First-principles data

antiperovskite Ni3CdN; LDA; magnetic moment per atom 0.00 μ_B/atom
Sr16Ni15FeO48 [#8]; r²SCAN+U (remark: the magnetic order is undecided); magnetic moment per atom 0.03 μ_B/atom
anti-rutile Ti2N; r²SCAN; magnetic moment per atom 0.00 μ_B/atom
PdZn3 [#139]; r²SCAN; magnetic moment per atom 0.00 μ_B/atom
YAlN2 [#33]; HSE06; magnetic moment per atom 0.00 μ_B/atom
Zn2GeON2 [P63mc]; r²SCAN; magnetic moment per atom 0.00 μ_B/atom
LiRhSn4 [#140]; r²SCAN; magnetic moment per atom 0.00 μ_B/atom
LuAl7Si16O40(O2)4 [#1]; r²SCAN+rVV10; magnetic moment per atom 0.00 μ_B/atom
Zr2TcAu [#225]; r²SCAN; magnetic moment per atom 0.00 μ_B/atom
Na15Ba12PtAs16 [Cm]; r²SCAN+rVV10; magnetic moment per atom 0.00 μ_B/atom
In4GeBi2Te [#121]; r²SCAN+rVV10; magnetic moment per atom 0.00 μ_B/atom
Ga2Se3 [#11]; r²SCAN+D4; magnetic moment per atom 0.00 μ_B/atom
Ba16Zr3Ti12WO48 [R3m]; r²SCANh (remark: the magnetic order is undecided); magnetic moment per atom 0.03 μ_B/atom
Rb2CaBr4 [#139]; r²SCAN+rVV10; magnetic moment per atom 0.00 μ_B/atom
HfN [P63/mmc]; r²SCAN; magnetic moment per atom 0.00 μ_B/atom
LaPdI [#164]; HSE06; magnetic moment per atom 0.00 μ_B/atom